[PET-OMat-S (machine-learned potential)] ordered W0.5Mo0.5C (P63/mmc, no. 194), -0.75% equibiaxial strain in (0001): strain-induced change in total energy = 2.703 meV/atom, mean in-plane stress (negative in compression) = -5.562 GPa
[MACE-MPA-0 (machine-learned potential)] SnGeSi10 (Cm), -2.4% biaxial strain in the (010) plane: strain-induced change in total energy = 12.93 meV/atom, mean in-plane stress (negative in compression) = -3.981 GPa
[revPBE] Sb2SeTe2, atomically thin sheet, biaxial in-plane strain ε = +1%: strain-induced change in total energy = 1.030 meV/atom, average in-plane stress σ2D (+ tensile, − compressive) = 0.744 N/m
[GGA-PBE] Na2TaNbO6 (P4/m), +3% biaxial strain in the (001) plane: strain-induced change in total energy = 16.99 meV/atom, mean in-plane stress (negative in compression) = 7.454 GPa
[PET-OMat-S (machine-learned potential)] FeLi2O3 (C2/m, no. 12), +2% equibiaxial strain in (001): strain-induced change in total energy = 5.814 meV/atom, mean in-plane stress (negative in compression) = 5.005 GPa
[GGA-PBE] cubic AlN (F-43m, no. 216), +1% strain applied along the [001] axis: strain-induced change in total energy = 0.595 meV/atom, uniaxial stress (+ tensile, − compressive) = 1.859 GPa
[GGA-PBEsol] Ba2O9SrTi3 (Amm2, no. 38), -1.6% equibiaxial strain in (001): strain-induced change in total energy = 7.862 meV/atom, mean in-plane stress (negative in compression) = -6.231 GPa
[PET-MAD-S 1.6+D3(BJ) (machine-learned potential)] marcasite FeS2, -1.6% strain applied along the [001] axis: strain-induced change in total energy = 3.107 meV/atom, uniaxial stress (+ tensile, − compressive) = -4.781 GPa
[PBE+D3(BJ)] Bi2Sb2Se3Te3 (Cm, no. 8), -3% equibiaxial strain in (001): strain-induced change in total energy = 10.88 meV/atom, mean in-plane stress (negative in compression) = -2.011 GPa
[PET-OMat-S+D3(BJ) (machine-learned potential)] PtS4Sn (P2/m, no. 10), +1% equibiaxial strain in (100): strain-induced change in total energy = 2.211 meV/atom, mean in-plane stress (negative in compression) = 1.773 GPa
[GGA-PBE] CsK3Cl4 (Pm-3m), +0.8% biaxial strain in the (001) plane: strain-induced change in total energy = 0.358 meV/atom, mean in-plane stress (negative in compression) = 0.276 GPa
[vdW-DF-cx] TiSiO4 (Cmmm), +0.75% biaxial strain in the (001) plane: strain-induced change in total energy = 1.432 meV/atom, mean in-plane stress (negative in compression) = 3.268 GPa